The Si-N pair (Si on Ru's site and interstitial N) in Ru (P63/mmc) (96-site supercell, 1.70 Å apart, sharing no host neighbours, N beside 4 Ru) was studied in r²SCAN (remark: not checked against measurements; the interaction reaches far, so further shells and periodic images may matter), where its Eb (positive if bound) equals 0.453 eV.